Simulation summary

1. monoclinic AlGa₃P₂Sb₂ (Pm), neutral Sb monovacancy (next to 1 Al and 3 Ga), 32-atom supercell: GW (G0W0 from r2SCAN) calculated largest gap near EF 0.308 eV, calculated E_LUMO − E_HOMO 0.308 eV
2. monoclinic Mg₅CaSe₆ (C2/m), neutral Se self-interstitial, 36-atom supercell: HSE06 hybrid DFT calculated largest gap near EF 3.053 eV, calculated E_LUMO − E_HOMO 3.053 eV